First-principles data

Within DFT (PBEsol), anhydrite (calcium sulphate) (No. 63) is found to have a d_max from Ca to its first coordination shell of 2.535 Å. CaMgHfGe2 (No. 65) (+2% biaxial strain parallel to (001)) was studied in DFT (PBEsol), where its d_max from Ca to its first coordination shell equals 3.277 Å and its lattice strain perpendicular to the (001) planes equals -1.826 %.